DFT results

[PBE] NiPdSi2 (No. 31), -1.5% [010] uniaxial strain: maximum first-shell Ni–neighbour separation r_max = 2.829 angstrom, avg. transverse strain ε_T = 0.489 %
[PBE] PdNi7Ge7Si (Pm), -0.8% biaxial strain in the (001) plane: maximum first-shell Ni–neighbour separation r_max = 2.934 angstrom, out-of-plane strain normal to (001) = 0.884 %